## monoclinic BiSbSe$_{3}$S (Cm, no. 8)
DFT-HSE06 results
calculated direct band gap: 1.43 eV

## tetragonal La$_{5}$Rh$_{3}$ (I$\bar{4}$, no. 82)
DFT-r2SCAN results
ρλ: 78.3 10⁻¹⁶ Ω m²
resistivity times electron mean free path along the axis where the product is smallest: 72.2 10⁻¹⁶ Ω m²
resistivity–mean free path product along the least favorable axis: 94.3 10⁻¹⁶ Ω m²
spin polarization of the current (negative for minority spin): 0.00 %

## BaSrLa4Be2O10 (P21)
DFT-r2SCAN results
theoretical density: 6.47 g/cc
energy relative to the most stable decomposition products: 31 meV atom⁻¹
cohesive energy of the solid: 6.45 eV/atom

## monoclinic Eu$_{2}$Ag$_{7}$Zn$_{2}$In$_{8}$ (C2/m, no. 12)
DFT-r2SCAN results
average volume per atom: 21.3 Å³/atom

## ZnSb2 (P41212)
DFT-r2SCAN results
bulk modulus B: 44 GPa

## triclinic (NOF$_{2}$)(BF$_{4}$) (P1, no. 1)
DFT-HSE06 results
calculated E$_{g}$: 3.87 eV

## Ag2ZnSiS4 (Pc)
r2SCAN+rVV10 results
maximum M$_{2}$ (longitudinal acoustic mode): 9.40 10⁻¹⁵ s³/kg
max. Brillouin FOM (n⁷p²/ρv): 466.9 10⁻⁹ m² s/kg
mean refractive index change per unit pressure: 7.13 10⁻³ per GPa
maximum stress-optic coefficient: 34.9 per TPa

## tetragonal Sc$_{3}$Hf$_{3}$Os$_{4}$Ir$_{2}$ (P4/mmm, no. 123)
DFT-r2SCAN results
average volume per atom: 16.8 Å³/atom

## monoclinic Cs$_{2}$Cd$_{3}$Se$_{3}$S (C2, no. 5), NSP calculation
DFT-r2SCAN results
theoretical density: 4.98 g/cc
cohesive energy of the solid: 2.74 eV/atom

## orthorhombic Hf$_{4}$V$_{2}$O$_{13}$ (Ima2, no. 46)
r2SCAN+U results
theoretical density: 7.61 g/cc
energy relative to the most stable decomposition products: 152 meV atom⁻¹

## orthorhombic TlIn(PO$_{4}$)(OH) (Pna2$_{1}$, no. 33)
DFT-HSE06 results
average volume per atom: 14.4 Å³/atom

## AgI (F-43m)
DFT-r2SCAN results
G-modulus: 5 GPa
modulus of elasticity: 14 GPa
experiment: AgI (wurtzite, P63mc): shear modulus 4.39 GPa (298 K, Hill average of measured single-crystal constants, ultrasonic pulse); AgI (β, P63mc): Young's modulus 12 GPa

## monoclinic TiSe$_{2}$S (P2$_{1}$/m, no. 11)
DFT-HSE06 results
calculated E$_{g}$: 0.52 eV

## tetragonal NaBa$_{2}$WO$_{4}$N (P4mm, no. 99)
DFT-HSE06 results
calculated E$_{g}$: 2.87 eV

## orthorhombic CaCu$_{4}$P$_{2}$ (Cmmm, no. 65)
DFT-r2SCAN results
spin polarization of the current (negative for minority spin): 0.00 %
minimum plasma energy ħω_p over all directions: 4.26 eV
plasma frequency maximized over polarization directions: 4.84 eV
ρλ: 15.7 10⁻¹⁶ Ω m²
resistivity times electron mean free path along the axis where the product is smallest: 14.6 10⁻¹⁶ Ω m²
resistivity–mean free path product along the least favorable axis: 17.6 10⁻¹⁶ Ω m²

## monoclinic Ca$_{2}$OBr$_{2}$ (P2$_{1}$/m, no. 11)
DFT-r2SCAN results
electron density-of-states effective mass: 0.43 mₑ
hole DOS mass: 5.49 mₑ
minimum CB to CB+1 separation ΔE$_{min}$ around the CBM: 0.04 eV
lightest principal electron mass: 0.40 mₑ
electron effective mass in the heaviest direction: 0.56 mₑ
absolute CBM offset between spin channels: 0.00 eV

## hexagonal TaBeB (P6$_{3}$/mmc, no. 194)
DFT-PBEsol results
300 K nanowire resistivity for a square cross section 8 nm on a side: 48.9 micro-ohm cm

## KBaBiHgO6 (F-43m)
DFT-r2SCAN results
magnetic moment: 0.00 μ_B/atom

## monoclinic Ru$_{3}$OsGa$_{4}$Al$_{4}$ (C2, no. 5), gap: own, wavelength: 365, period: 100, width: 30, height: 150
Meep, on r2SCAN results
wire-grid PER at 365 nm: 39.3 dB
TM transmittance of the wire-grid polarizer at 365 nm: 62 %

## cubic Au$_{3}$TaTe$_{4}$ (P$\bar{4}$3m, no. 215), temperature: 300, bands: hse06, carriers: holes, doping: 19
AMSET without the carriers' screening of phonons (r2SCAN's bands fitted to HSE06's, with spin-orbit coupling) results
p-type Seebeck coefficient S (10¹⁹ cm⁻³, 300 K, AMSET): 226 μV K⁻¹
maximum p-type power factor at 300 K from AMSET: 15.7 μW/(cm K²)
AMSET best-axis power factor S²σ at optimal hole doping at 300 K: 15.7 μW/(cm K²)
best-to-worst-axis S²σ ratio at 300 K from AMSET, at the hole concentration that maximises the best-axis S²σ: 1.0
p-type zT_max at 300 K for an assumed κ$_{lat}$: 0.37

## cubic Os$_{7}$Ga$_{12}$Al$_{12}$(1 1 1) surface (Pm$\bar{3}$, no. 200)
DFT-r2SCAN results
remark: may be polar
surface energy: 1.51 J m⁻²

## orthorhombic CuCl$_{2}$ (copper(II) chloride) (Pnnm, no. 58)
DFT-r2SCAN results
frequency ω of the phonon with the highest infrared intensity: 287 cm-1
integrated intensity of the strongest infrared band: 184 km/mol per formula unit
volume-normalised total infrared band strength: 4.00 km/mol per Å³
strongest IR peak intensity normalized to the sum of all IR intensities: 68 %
highest Γ-point phonon frequency without LO–TO splitting: 313 cm-1

## orthorhombic Cs$_{2}$SiICl$_{3}$ (Pnma, no. 62)
r2SCAN+rVV10 results
average volume per atom: 37.3 Å³/atom

## orthorhombic LiScO$_{2}$ (lithium scandate) (Pnma, no. 62), (1 0 1) facet
r2SCAN+rVV10 results
surface energy: 1.18 J m⁻²